Formula	System	Theory	Remark	Electrostatic potential offset of the upper vacuum from the lower vacuum [V]
two-layer heterojunction with WS<sub>2</sub> above and polar α-In<sub>2</sub>Se<sub>3</sub> below	√7×√7 on 2×2 cells, rotated by 19°, the polar layer strained to fit, the polar layer's dipole towards WS2, which lies on its fourfold side	HSE06-D3(BJ) on r2SCAN+rVV10 geometries	not checked against measurements	1.331
monolayer SnSe2 on a polar monolayer of α-In2Se3-type Ga2Se3	1×1 on 1×1 cells, the polar layer strained to fit, the polar layer's dipole away from SnSe2, which lies on its sixfold side	HSE06-D3(BJ) on r2SCAN+rVV10 geometries	not checked against measurements	-1.302
InTe monolayer with the GaSe structure on polar monolayer Ga<sub>2</sub>Se<sub>3</sub> with the α-In<sub>2</sub>Se<sub>3</sub> structure	√3×√3 on 2×2 cells, rotated by 30°, the polar layer strained to fit, the polar layer's dipole away from GaSe-type InTe, which lies on its sixfold side	rev-vdW-DF2	not checked against measurements	-0.987
bilayer of one H-MoTe<sub>2</sub> layer on one polar CuBiP<sub>2</sub>S<sub>6</sub> layer	√3×√3 on 1×1 cells, rotated by 30°, the polar layer strained to fit, the polar layer's dipole towards H-MoTe2, which lies on its side with the Cu	rev-vdW-DF2	not checked against measurements	0.345